Calculated properties

[HSEsol+SOC] TaSe2 (space group Fmm2), +2% biaxial strain in the (010) plane: DOS within ~0.2 eV of E_F = 0.503 states/eV per atom, average electron speed at the Fermi level = 3.710 10⁵ m/s
[AM05] rhombohedral NaSSeY (space group R3m): directionally averaged hole effective mass (harmonic mean) = 0.511 mₑ, median photon energy of the optical transitions = 5.559 eV